According to DFT (r2SCAN), strontium-doped Hf0.5Zr0.5O2, monoclinic P21/c polymorph, 3.12% cation-site substitution, 1.56% of O sites vacant as compensation (on a (001) polar-phase template at 0% epitaxial strain, in its own energetically favored orientation, one Zr16Hf15SrO63 quasirandom configuration) (remark: not checked against measurements) has an energy referenced to the polar Pca21 film of -34.1 meV per formula unit.

According to DFT (r2SCAN), a Ga dangling bond (backed by three N) with added H near the interface of Al2SiO5 on GaN(0001) (0.8 Å into the GaN from interface 1, the Ga face, (0001), of GaN against Al2SiO5) (remark: one site in one model; a lower structure may be missing; not checked against measurements) has a BE w.r.t. free H atom (positive = bound, midgap E_F in GaN) of 2.11 eV and a binding energy with respect to free atomic hydrogen for a Fermi level at the GaN conduction-band edge (positive means favourable) of 3.16 eV.

According to r²SCAN+rVV10, La/Ta co-substituted Pca2₁ HfO2 (La on 6.25% of cation sites, Ta on 6.25% of cation sites) ((001) film with ε_xx = ε_yy = +2% in the film plane, one Hf28La2Ta2O64 SQS supercell, homogeneous reversal, former spacer layers carrying the polarization afterwards and former polar layers acting as spacers) (remark: the band's highest image may be no saddle) has a transition-state volume per cation of 35.12 Å³ and a calculated E_gap (at the transition state) of 4.3 eV.

According to DFT (r2SCAN), H_i near the interface of nitrided SiO2 with polar-face 4H-SiC (interface 2: nitrided SiO2/4H-SiC(000-1), C face, depth into amorphous SiO2: 0.3 Å, bonded neighbors: 1 N (charge +1), 1 C (charge -1)) (remark: one site in one model; shallow levels aren't counted; includes a wider rearrangement of the stack; its rebonding leaves an atom further out short of a bond) has a trap charge state in equilibrium with E_F at E_v of 4H-SiC of 1 e and an equilibrium charge state at E_F = E_C in 4H-SiC of -1 e.

According to hybrid DFT (HSE06), the Sc_Si-P_C complex in 4H-SiC in P63mc, no. 186 (most stable geometry for each charge state) (remark: not checked against measurements) has a relaxation volume in charge state 0 of 20.1 Å³, a rate of change of formation energy with (001) in-plane biaxial tensile strain at charge 0 of -679 meV/% and a strain coefficient of the formation energy for uniaxial stress along [100], tension positive, charge state q = 0 of -269 meV/%.

According to binary-encounter-Bethe (BEB) theory on G0W0 levels//ωB97X-D3(BJ), gaseous WCl5(NHMe) (name: pentachloro(methylamido)tungsten) (remark: not checked against measurements) has an electron collisional ionisation rate coefficient in a Maxwellian plasma with kT_e = 2 eV of 6.1e-16 m³/s, an electron collisional ionisation rate coefficient in a Maxwellian plasma with kT_e = 3 eV of 5.6e-15 m³/s, an electron collisional ionisation rate coefficient in a Maxwellian plasma with kT_e = 5 eV of 3.8e-14 m³/s and an electron collisional ionisation rate coefficient in a Maxwellian plasma with kT_e = 10 eV of 2e-13 m³/s.

According to optB88-vdW//rev-vdW-DF2, the elementary step Al(CH3)2Cl* → Al(CH3)Cl* + CH3* on RuAl(110) with mixed Al/Ru termination (remark: the same calculation in rev-vdW-DF2 missed its lab check; it probably has a faster way to split) has a forward barrier E_a,fwd, referenced to the adsorbed reactant of 0.11 eV and an energy of the activated complex relative to the reactant in the gas phase of -1.78 eV.

At the G0W0@ωB97X-D3(BJ)//ωB97X-D3(BJ) level, gaseous Ni(OH)(hfac) (name: (hexafluoroacetylacetonato)(hydroxo)nickel) (remark: not checked against measurements) shows a vertical ionization energy from occupied level 19 (counted from the HOMO, degenerate levels as one) of 15.2 eV, a vertical ionization energy from occupied level 20 (counted from the HOMO, degenerate levels as one) of 15.2 eV, a vertical ionization energy from occupied level 21 (counted from the HOMO, degenerate levels as one) of 15.3 eV, a vertical ionization energy from occupied level 22 (counted from the HOMO, degenerate levels as one) of 15.6 eV, a vertical ionization energy from occupied level 23 (counted from the HOMO, degenerate levels as one) of 15.7 eV and a vertical ionization energy from occupied level 24 (counted from the HOMO, degenerate levels as one) of 15.7 eV.

At the LAK with a full core hole on r²SCAN geometries level, an O atom (neighbours Ga at 1.81 Å (which has 4 O), Ga at 1.85 Å (5 O), Ga at 1.96 Å (3 O); 2.5 Å from the defect) at an O vacancy (charge 0; the missing O was bonded to 2 Ga; nearest metals Ga at 1.4 Å, Ga at 1.6 Å, Ga at 2.7 Å, Ga at 3.6 Å and Ga at 3.6 Å) in amorphous form of Ga2O3 (remark: such values missed their lab check; a learned potential made the glass) shows an O K-edge XANES onset shift (same atom, with defect minus without) of -0.08 eV and an O K-edge XAS centroid shift vs. the same atom in the defect-free structure of -0.04 eV.

According to optB88-vdW//rev-vdW-DF2, the decomposition of N(CH3)2* to CH3NCH2* + H* over aluminum-terminated Al3Ti(110) with preadsorbed carbon (11.4 atoms/nm²) (slab cell with a surface area of 1.4 nm²) (remark: the same calculation in rev-vdW-DF2 missed its lab check on clean surfaces' barriers; the barrier may be too high, as the path starts above the reactants' lowest state; the surface itself rearranges; may include a further rebuilding of the surface) has a change in transition-state energy from the clean surface, with both energies relative to the gas of -1.28 eV.

At the r²SCAN ΔSCF on r²SCAN+rVV10 geometries level, an O atom (bonded to Ru; one of 3 alike) of intact adsorbed RuO4 on HfO2(001) (monoclinic, fluorinated, bridging F: 7.6 nm⁻²) (coverage = 0.95/nm2) (remark: its lab check passed, but had no case like this; one of several forms of this termination; the surface is metastable, as it has a lower form) shows a ΔBE_initial(O 1s) vs. substrate peak of 2.59 eV.

According to RPBE, a lone Ta ad-atom on Nb(110) (remark: the same calculation in r2SCAN+rVV10 missed its lab check on metal adatoms) has an adatom adsorption energy, E_ads = E(slab+atom) − E(slab) − E(atom) of -5.742 eV.

At the DFT (r2SCAN) level, Sb diffusion in Ru (bulk) (remark: this method missed its lab check) shows an energy of Sb in the substitutional position above its ground-state configuration there of 0.00 eV and an energy of the Sb–vacancy pair on the Ru lattice sites above the Sb ground-state configuration there of 2.16 eV.

At the DFT (r2SCAN) level, an O atom (bonded to 3 In and 1 Ga; 2.64 Å from the defect) at interstitial H (charge -1; as H on metal; nearest metals In at 1.8 Å, In at 2.0 Å, Ga at 2.7 Å, In at 3.5 Å and In at 3.6 Å) in a-InGaO (In:Ga = 2:1) (remark: not checked against measurements; a learned potential made the glass; usually not the lowest form at this charge; includes a lasting rearrangement of the glass; without the cell's charged background, about 0.2 eV higher per unit of positive charge; with the core hole its sign may differ) shows an initial-state O 1s core-level binding energy shift relative to the O average in the defect-free film of -0.24 eV and an O 1s binding energy shift in the initial-state approximation, relative to the same atom without the defect of -0.20 eV.

According to r²SCAN+rVV10//rev-vdW-DF2, dmap adsorbed on Ni/Si-terminated NiSi(111) precovered with 13.0 Si per nm² (1.54 nm² cell, dmap: 1-dimethylamino-2-propoxide) (remark: the same calculation in rev-vdW-DF2 missed its lab check on clean surfaces; the search may have missed a lower arrangement of the layer; the clean surface's cell may differ in width) has an adsorption energy difference from the bare surface (positive if weaker) of 0.48 eV.

At the hybrid DFT (HSE06) level, Co_B in BN in F-43m, no. 216 (charge +1, spin 1/2, about Cs symmetry, nucleus: N with 4 B at 1.54 to 1.57 Å, 3.96 Å from the atom with the most spin) shows a ¹⁴N isotropic hyperfine coupling constant of 4.54 MHz, a ¹⁴N anisotropic hyperfine constant b (A∥ = a + 2b) of 1.01 MHz, a ¹⁴N NQCC of -0.31 MHz, an asymmetry parameter η of 0.37, a Voronoi spin population of the atom of 0.015 electrons and a s-orbital spin population in the atom's PAW sphere of 0.002 electrons.

At the ωB97M-V/SMD//B3LYP-D4 level, the aqueous TaO(OH)2-OTaO(OH)2 + HF2⁻ reaction (Ta–O cleavage, Ta2O5 cluster model) (no extra explicit H2O, [etchant] = 1 M, pathway where the new group coordinates to the metal first) (remark: this method missed its lab check; includes the metal's uptake of water; the metal may hold too few waters; with so few waters the separated reactants lie too high, so the etchant seems too reactive; forms with a further bridge, which can be much lower, were left out) shows an electronic complexation energy (reactant complex minus separated reactants) of -45.9 kJ/mol, an electronic energy of the first transition state (Ta–F bond formation with hydrogen transfer) with respect to the isolated reactants of -40.0 kJ/mol, an electronic energy change from the separated reactants to the first intermediate (metal bearing a new group other than water, bond still intact) of -104.3 kJ/mol, a ΔE(TS2) relative to separated reactants, Ta-F bond formation with H transfer of -99.3 kJ/mol, an electronic energy ΔE of intermediate 2 measured from the isolated reactants, with the bond retained and a new non-aqua ligand on the metal of -175.0 kJ/mol and a product complex (PC) electronic energy relative to infinitely separated reactants of -123.4 kJ/mol.

According to RPBE on rescaled r²SCAN geometries, O bound to the Mo vacancy in MoSi2 in I4/mmm, no. 139 (O adjacent to 3 Si, relative to the defect-free crystal and gas-phase O2, pure Mo as reservoir for the removed Mo) (remark: not checked against measurements; vacancy energies converge slowly with the cell's size in this crystal) has a solution energy without ZPE correction of 1.97 eV and a solution energy with zero-point vibrational energy (ZPVE) evaluated at the r2SCAN level of 2.01 eV.

At the harmonic transition-state theory on r²SCAN+rVV10//rev-vdW-DF2 level, the decomposition of the OH adsorbate to H and O adatoms on aluminum-terminated Ni2Al3(10-11) (remark: the same calculation in rev-vdW-DF2 missed its lab check on barriers) shows a lg(k_fwd/s⁻¹) at 200 °C of 5.4, a lg(k_fwd/s⁻¹) at 300 °C of 6.7, a lg(k_fwd/s⁻¹) at 400 °C of 7.6 and a log10 of the reverse rate constant in s⁻¹ at 300 °C, per site at unit coverages of -1.3.

According to hybrid DFT (HSE06), the F_i-B_Ge complex in zincblende SiGe (an ordered alloy, charge -1, spin 1/2, about Cs symmetry, nucleus: Ge with 4 Si at 2.40 to 2.41 Å, 3.25 Å from the atom with the most spin) (remark: this charge is never the stable one; probably depends on the cell's size; the isotropic part lacks core polarization) has a ⁷³Ge Fermi contact hyperfine interaction of -22.6 MHz and an anisotropic ⁷³Ge hyperfine coupling constant b (A∥ = a + 2b) of 0.50 MHz.

At the r²SCAN + T-matrix and Boltzmann transport level, interstitial Pd in diamond cubic Si in Fd-3m (neutral, 1e20 defects/cm³) (remark: this method missed its lab check; rough, as an atom is too loosely held to be harmonic) shows a phonon thermal conductivity at 300 K with mean free paths limited to 20 nm by boundary scattering of 13.9 W/m-K, a phonon thermal conductivity at 300 K with mean free paths limited to 100 nm by boundary scattering of 28.1 W/m-K and a phonon thermal conductivity at 300 K with mean free paths limited to 1000 nm by boundary scattering of 43.8 W/m-K.

According to HSE06 at r²SCAN's lattice, the O_As-B_Ga complex in cubic GaAs (charge state +1, Cs symmetry) (remark: the structure may be metastable in r2SCAN) has a bond length r(B–O) at the defect centre (64-site cell, one-point Brillouin-zone sampling) of 1.308 Å.

At the r²SCAN+rVV10//rev-vdW-DF2 level, the reaction CH3C(O)CHC(CH2)O* + O* → CH2C(O)CHC(CH2)O* + OH* on Rh(100) (remark: the same calculation in rev-vdW-DF2 missed its lab check; a lower path, on which other bonds change too, may exist) shows an E_TS − E_IS, with the reactants adsorbed separately as the initial state of 1.01 eV.

At the hybrid DFT (HSE06) level, V_O near the orthorhombic HfO2(100)/amorphous SiO2 interface (depth 4.5 Å in o-HfO2 (from interface 1), 3-fold Hf-coordinated site) (remark: one site in one model; a nearby site is lower; a lower state of another sort isn't counted; this method missed its lab check) shows a U_eff (q = +1) of 0.28 eV.

According to HSE06 on r²SCAN geometries, one Ge atom inserted into a silicon-rich a-SiN:H network containing 13% hydrogen (total charge +1, E_F halfway between the band edges, sample mean over cells with the metal at each cell's lowest-energy site) (remark: not checked against measurements; the glass is a bond-switching model; an electronic state is unsure) has an incorporation energy relative to an isolated Ge atom of -1.30 eV.

According to r²SCAN-D4/SMD//B3LYP-D4, ClO⁻ oxidation of the germanium–hydrogen bond of GeH2(GeH3)-H, a cluster representing germanium, in aqueous medium (single-step oxidation in 1 M etchant, 3 extra water molecules treated explicitly) (remark: this method missed its lab check; B3LYP-D4 and ωB97M-V disagree, so the saddle may be misplaced; only the oxidant's O transfer was searched, and its Cl transfer may be much faster; ωB97M-V's barriers for Ge and SiGe are far above those from measured etch rates) has a Δ‡G at 25 °C (greatest increase from the reactants or any preceding local minimum) of 79.1 kJ/mol and a lg(k/s⁻¹) per bond from Eyring theory at 25 °C and c(etchant) = 1 mol/L of -1.1.

According to LAK on r²SCAN geometries, a Ga atom (bonded to 5 O at 1.87 to 2.11 Å) in a-InGaO (In:Ga = 1:5) (non-defective cell, melt-quench realization 6) (remark: such values missed their lab check; a learned potential made the glass) has a C_Q (e²qQ/h) of ⁷¹Ga of 13.0 MHz.

According to DFT (r2SCAN), interstitially incorporated Sb in amorphous Ni60Nb40 (relaxed from the largest voids, site-averaged) (remark: a learned potential made the glass) has a Q_B(Sb), relaxed site of -0.42 e, a Bader volume of Sb at rest of 19.2 Å³, a magnetic moment of Sb at rest of 0 μB and a relaxed NN distance around Sb of 2.47 Å.

According to r²SCAN-D4/SMD//B3LYP-D4, the aqueous cleavage of the In-As bond of In(OH)2(H2O)-AsH2 (a cluster model of InAs) by HF (6 further explicit waters, etchant at 1 mol/L, a path on which the metal first binds the new group) (remark: this method missed its lab check; the change with temperature is unreliable; the metal has fewer neighbors than in many solids, so may react far more easily than its film; the metal may hold too few waters; ωB97M-V's barriers on metals are below measured ones) has a lg(k/s⁻¹) per bond from Eyring theory at 80 °C and c(etchant) = 1 mol/L of 0.2.

At the rev-vdW-DF2 level, SiHCl2 adsorbed on Si-terminated NiSi2(111) precovered with 8.7 Cl per nm² (1.15 nm² cell) (remark: this method missed its lab check on clean surfaces; the surface itself rearranges; an adsorbed state may be short-lived) shows a formation energy relative to HCl(g), SiH4(g) and H2(g) of -0.86 eV and an adsorption energy difference from the bare surface (positive if weaker) of 1.57 eV.

At the ωB97M-V/SMD//B3LYP-D4 level, the reaction H2O + Si(OH)3(Ge(GeH3)3) → Si(OH)4 + GeH(GeH3)3 in aqueous solution (undissociated solutes at 1 mol L⁻¹ in pure water, no explicit solvent molecules) (remark: checked against only a few measurements) shows a free-energy change ΔG from reactants to products at 25 °C of -101.1 kJ/mol and an electronic reaction energy of -77.1 kJ/mol.

According to r²SCAN ΔSCF, an added Ta atom (bonded to 6 O at 1.86 to 2.35 Å and 1 N at 2.17 Å; 2.4 Å into the amorphous Al2O3 from the electrode's outer plane) at Ta on Al's site (2.4 Å into the amorphous Al2O3 from the electrode's outer plane) in a stack of amorphous Al2O3 sandwiched between TaN(001) electrodes with 4.8 additional O atoms/nm² (remark: atoms' shifts narrowly missed their lab check; one small model of the interface; the stack has a lower, rebuilt form; a final state screened by an electron from the metal, up to 1 eV under the poorly screened one) has a Ta 4f binding-energy shift from gaseous TaF5 (Fermi-level reference for the solid, vacuum-level reference for the gas) of -9.78 eV and a Ta 4f XPS peak shift on the binding-energy scale, measured from the mean position inside the defect-free electrode of 1.95 eV.